- Cu₃Ga₂LaO₆ (C2/m, monoclinic): MACE-MPA-0+D3(BJ) (machine-learned potential) (remark: doubtful: the cell and its end members may not have kept one structure) ΔH_mix relative to LaCuO₂ (R-3m) and GaCuO₂ (R-3m) 94.17 meV/atom